formula  case  theory  remark  result
non-crystalline In–Ga–Zn oxide with [In]:[Ga]:[Zn] = 2:3:1  O atom (neighbours Ga at 1.83 Å (which has 4 O), Zn at 1.93 Å (5 O), In at 2.09 Å (4 O); 3.13 Å from the defect) at an O vacancy (charge +1; the missing O was bonded to 3 In; nearest metals In at 2.0 Å, In at 2.1 Å, In at 2.5 Å, Zn at 3.4 Å and Ga at 3.5 Å)  r2SCAN  not checked against measurements; a learned potential made the glass; this form is never the stable one in HSE06  oxygen-17 isotropic hyperfine coupling (HFC) -38.9 MHz; principal value of A(¹⁷O) with the smallest magnitude -29.0 MHz; intermediate-magnitude principal value of the ¹⁷O hyperfine tensor -29.0 MHz; principal ¹⁷O hyperfine coupling constant of largest magnitude -58.7 MHz
gas-phase reaction Al(dmap)(CH3)2 → Al(CH3N(CH2)CH2CH(CH3)O)(CH3) + CH4  dmap: 1-dimethylamino-2-propoxide  RPBE//PBE0-D3(BJ)  not checked against measurements  reaction enthalpy at 298 K 62.4 kJ/mol